How well do first-principles methods describe PbGa2GeS6 (Fdd2)?

Band gap
- calculated, r2SCAN+rVV10: 1.75 eV
- calculated, G0W0 with spin-orbit coupling: 2.77 eV
- experiment: 2.37 eV

Density
- calculated, r2SCAN+rVV10: 4.3 g/cm³
- experiment: 4.2537 g/cm³ (orthorhombic, calculated from X-ray cell)
- experiment: 4.26 g/cm³ (orthorhombic, calculated from X-ray cell)